Calculated properties

formula	space group	functional	result
LaCo3Ge2	P63/mmc	r2SCAN	nearest-neighbour bond length d(Co–Ge) 2.37 Å; distance between nearest cobalt atoms 2.48 Å; nearest-neighbour bond length d(La–Ge) 3.08 Å
GaZrTe	P4/nmm, no. 129	r2SCAN	distance between nearest gallium atoms 2.74 Å; nearest-neighbour bond length d(Zr–Te) 2.93 Å
C26H32N2O8	P-1, no. 2	r²SCAN+rVV10	nearest-neighbour bond length d(H–O) 1.01 Å; nearest-neighbour bond length d(C–H) 1.08 Å; nearest-neighbour bond length d(C–O) 1.22 Å; nearest-neighbour bond length d(C–N) 1.33 Å
LiNiPO4	Pnma, no. 62	r²SCAN+U	nearest-neighbour bond length d(P–O) 1.52 Å; nearest-neighbour bond length d(Ni–O) 2.04 Å; nearest-neighbour bond length d(Li–O) 2.08 Å
MgCrTi(PO4)3	R3c, no. 161	r²SCAN+U	nearest-neighbour bond length d(P–O) 1.50 Å; nearest-neighbour bond length d(Ti–O) 1.87 Å; nearest-neighbour bond length d(Cr–O) 1.92 Å; nearest-neighbour bond length d(Mg–O) 2.13 Å
Sr2In3Al	P3m1	r2SCAN	nearest-neighbour bond length d(In–Al) 2.95 Å; distance between nearest indium atoms 2.97 Å; nearest-neighbour bond length d(Sr–Al) 3.28 Å; nearest-neighbour bond length d(Sr–In) 3.29 Å
Na3Ag3NiF8	R-3m, no. 166	r²SCAN+U	nearest-neighbour bond length d(Ni–F) 2.02 Å; nearest-neighbour bond length d(Na–F) 2.25 Å; nearest-neighbour bond length d(Ag–F) 2.48 Å
V4WRu	P4/mmm, no. 123	r2SCAN	distance between nearest vanadium atoms 2.59 Å; nearest-neighbour bond length d(V–Ru) 2.60 Å; nearest-neighbour bond length d(V–W) 2.63 Å
ZrPd7Ga2	I4/mmm, no. 139	r2SCAN	nearest-neighbour bond length d(Pd–Ga) 2.51 Å; distance between nearest palladium atoms 2.82 Å; nearest-neighbour bond length d(Zr–Pd) 2.82 Å
C20H18I2N2O6Pd	P-1, no. 2	r²SCAN+rVV10	nearest-neighbour bond length d(H–O) 1.00 Å; nearest-neighbour bond length d(H–C) 1.08 Å; nearest-neighbour bond length d(N–C) 1.16 Å; nearest-neighbour bond length d(C–O) 1.22 Å; distance between nearest carbon atoms 1.38 Å; nearest-neighbour bond length d(Pd–C) 1.94 Å
C8H8CuN14O4	P2_1/c, no. 14	r²SCAN+rVV10	nearest-neighbour bond length d(Cu–N) 1.97 Å
Ba2Au4Ga3Si	P-4m2, no. 115	r2SCAN	nearest-neighbour bond length d(Au–Ga) 2.63 Å; nearest-neighbour bond length d(Au–Si) 2.63 Å; nearest-neighbour bond length d(Ba–Ga) 3.46 Å
Sr2Pd6BP	R-3m, no. 166	r2SCAN	nearest-neighbour bond length d(Pd–B) 2.12 Å; nearest-neighbour bond length d(Pd–P) 2.45 Å; nearest-neighbour bond length d(Sr–Pd) 3.10 Å
Pt5HgP	P4/mmm	r2SCAN	nearest-neighbour bond length d(Pt–P) 2.43 Å; nearest-neighbour bond length d(Pt–Hg) 2.78 Å
Cs3Li2PuBr9	P-3m1	r²SCAN+rVV10	nearest-neighbour bond length d(Li–Br) 2.47 Å; nearest-neighbour bond length d(Pu–Br) 2.75 Å; nearest-neighbour bond length d(Cs–Br) 3.70 Å
Ti3Pd12Al	P4/mmm, no. 123	r2SCAN	nearest-neighbour bond length d(Ti–Pd) 2.69 Å; distance between nearest palladium atoms 2.74 Å; nearest-neighbour bond length d(Pd–Al) 2.75 Å
LaMn2Si2	Imma, no. 74	r2SCAN	distance between nearest silicon atoms 2.41 Å; nearest-neighbour bond length d(Mn–Si) 2.52 Å; nearest-neighbour bond length d(La–Si) 3.17 Å
Y5P4S	I4/m	r2SCAN	nearest-neighbour bond length d(Y–P) 2.80 Å; nearest-neighbour bond length d(Y–S) 2.82 Å
Nb12WAl3	Pmmm, no. 47	r2SCAN	distance between nearest niobium atoms 2.51 Å; nearest-neighbour bond length d(Nb–W) 2.87 Å; nearest-neighbour bond length d(Nb–Al) 2.89 Å
C28H28MnN6O12	P-1, no. 2	r²SCAN+rVV10	nearest-neighbour bond length d(H–O) 0.98 Å; nearest-neighbour bond length d(N–H) 1.05 Å; nearest-neighbour bond length d(H–C) 1.08 Å; nearest-neighbour bond length d(C–O) 1.24 Å; nearest-neighbour bond length d(N–C) 1.33 Å; distance between nearest carbon atoms 1.39 Å
LaZn	Pnma, no. 62	r2SCAN	distance between nearest zinc atoms 2.46 Å; nearest-neighbour bond length d(La–Zn) 3.00 Å
HfFe3Co8Ga4	R-3m, no. 166	r2SCAN	nearest-neighbour bond length d(Co–Ga) 2.44 Å; nearest-neighbour bond length d(Fe–Co) 2.44 Å; nearest-neighbour bond length d(Hf–Co) 2.53 Å
PdRhTe6	R-3, no. 148	r²SCAN+rVV10	nearest-neighbour bond length d(Rh–Te) 2.64 Å; nearest-neighbour bond length d(Pd–Te) 2.70 Å
CuTi(PO4)2	P1, no. 1	r2SCAN	nearest-neighbour bond length d(P–O) 1.48 Å; nearest-neighbour bond length d(Ti–O) 1.85 Å; nearest-neighbour bond length d(Cu–O) 1.90 Å